First-principles data

Within DFT (r2SCAN), ordered Nb<sub>3</sub>Sn<sub>0.75</sub>Ge<sub>0.25</sub> in Pmmm is found to have a V<sub>zz</sub>(Ge) of -2.28 ×10²¹ V/m², a quadrupole asymmetry parameter for germanium of 0.26, a magnitude of the Ge quadrupole coupling constant of 10.8 MHz and a highest ν<sub>NQR</sub>(Ge) of 1.79 MHz.
ditungsten nitride in P6<sub>3</sub>/mmc was studied in DFT (r2SCAN), where its V<sub>zz</sub>(W) equals -1.61 ×10²¹ V/m², its quadrupole asymmetry parameter for tungsten equals 0.00, its V<sub>zz</sub>(N) equals 0.73 ×10²¹ V/m², its quadrupole asymmetry parameter for nitrogen equals 0.00, its magnitude of the N quadrupole coupling constant equals 0.362 MHz and its highest ν<sub>NQR</sub>(N) equals 0.271 MHz.
LuTe3 in Cmcm was studied in r²SCAN+rVV10, where its V<sub>zz</sub>(Lu) equals -3.30 ×10²¹ V/m², its quadrupole asymmetry parameter for lutetium equals 0.18, its magnitude of the Lu quadrupole coupling constant equals 278 MHz and its highest ν<sub>NQR</sub>(Lu) equals 59.4 MHz.
CsF<sub>4</sub>RbTl<sub>2</sub> in P2/m was studied in DFT (r2SCAN), where its V<sub>zz</sub>(Cs) equals -3.98 ×10²¹ V/m², its quadrupole asymmetry parameter for cesium equals 0.62, its magnitude of the Cs quadrupole coupling constant equals 0.330 MHz, its highest ν<sub>NQR</sub>(Cs) equals 0.068 MHz, its V<sub>zz</sub>(Rb) equals -2.60 ×10²¹ V/m² and its quadrupole asymmetry parameter for rubidium equals 0.57.
Within DFT (r2SCAN), GePd<sub>3</sub>Pt in C2/m is found to have a V<sub>zz</sub>(Ge) of -8.80 ×10²¹ V/m², a quadrupole asymmetry parameter for germanium of 0.29, a magnitude of the Ge quadrupole coupling constant of 41.7 MHz and a highest ν<sub>NQR</sub>(Ge) of 6.90 MHz.
Within DFT (r2SCAN), CaHfZn in P4/nmm is found to have a V<sub>zz</sub>(Ca) of -2.11 ×10²¹ V/m², a quadrupole asymmetry parameter for calcium of 0.00, a magnitude of the Ca quadrupole coupling constant of 2.08 MHz, a highest ν<sub>NQR</sub>(Ca) of 0.446 MHz, a V<sub>zz</sub>(Hf) of 18.5 ×10²¹ V/m² and a quadrupole asymmetry parameter for hafnium of 0.00.
Within r²SCAN+rVV10, MgTe<sub>8</sub>Ti<sub>4</sub> in R-3m is found to have a V<sub>zz</sub>(Mg) of 0.06 ×10²¹ V/m², a quadrupole asymmetry parameter for magnesium of 0.00, a magnitude of the Mg quadrupole coupling constant of 0.287 MHz and a highest ν<sub>NQR</sub>(Mg) of 0.086 MHz.
Within r²SCAN+rVV10, C<sub>16</sub>H<sub>16</sub>CuN<sub>2</sub>S<sub>4</sub> in P2<sub>1</sub>/c is found to have a V<sub>zz</sub>(N) of -7.74 ×10²¹ V/m², a quadrupole asymmetry parameter for nitrogen of 0.05, a magnitude of the N quadrupole coupling constant of 3.83 MHz, a highest ν<sub>NQR</sub>(N) of 2.91 MHz, a V<sub>zz</sub>(Cu) of 1.61 ×10²¹ V/m² and a quadrupole asymmetry parameter for copper of 0.09.
FrBiO3 in R-3 was studied in DFT (r2SCAN), where its V<sub>zz</sub>(O) equals 9.92 ×10²¹ V/m², its quadrupole asymmetry parameter for oxygen equals 0.97, its magnitude of the O quadrupole coupling constant equals 6.14 MHz and its highest ν<sub>NQR</sub>(O) equals 1.63 MHz.
Within DFT (r2SCAN), Ba2PtAu3In4 in P-4m2 is found to have a V<sub>zz</sub>(Ba) of 0.40 ×10²¹ V/m², a quadrupole asymmetry parameter for barium of 0.89, a magnitude of the Ba quadrupole coupling constant of 2.27 MHz and a highest ν<sub>NQR</sub>(Ba) of 1.28 MHz.
Within r²SCAN+rVV10, AgGa5Te8 in P-42m is found to have a V<sub>zz</sub>(Ag) of -2.19 ×10²¹ V/m² and a quadrupole asymmetry parameter for silver of 0.00.
copper(II) gallate in I4<sub>1</sub>/amd was studied in r²SCAN+U, where its V<sub>zz</sub>(Cu) equals -25.5 ×10²¹ V/m², its quadrupole asymmetry parameter for copper equals 0.00, its magnitude of the Cu quadrupole coupling constant equals 136 MHz, its highest ν<sub>NQR</sub>(Cu) equals 67.8 MHz, its V<sub>zz</sub>(Ga) equals 2.32 ×10²¹ V/m² and its quadrupole asymmetry parameter for gallium equals 0.71.
Within DFT (r2SCAN), AcAlIO<sub>6</sub> in P312 is found to have a V<sub>zz</sub>(I) of 0.03 ×10²¹ V/m², a V<sub>zz</sub>(O) of 10.3 ×10²¹ V/m², a quadrupole asymmetry parameter for oxygen of 0.23, a magnitude of the O quadrupole coupling constant of 6.35 MHz and a highest ν<sub>NQR</sub>(O) of 1.89 MHz.
Mo<sub>3</sub>Nb<sub>4</sub>Rh in Pmmm was studied in DFT (r2SCAN), where its V<sub>zz</sub>(Rh) equals 7.55 ×10²¹ V/m² and its quadrupole asymmetry parameter for rhodium equals 0.42.
Sc4NbZn5 in P4/mmm was studied in DFT (r2SCAN), where its V<sub>zz</sub>(Nb) equals 0.92 ×10²¹ V/m², its quadrupole asymmetry parameter for niobium equals 0.00, its magnitude of the Nb quadrupole coupling constant equals 7.15 MHz and its highest ν<sub>NQR</sub>(Nb) equals 1.19 MHz.
Within r²SCAN+U, O<sub>12</sub>Sn<sub>3</sub>Sr<sub>4</sub>V in Fmmm is found to have a V<sub>zz</sub>(V) of 10.3 ×10²¹ V/m², a quadrupole asymmetry parameter for vanadium of 0.22, a magnitude of the V quadrupole coupling constant of 12.9 MHz and a highest ν<sub>NQR</sub>(V) of 2.75 MHz.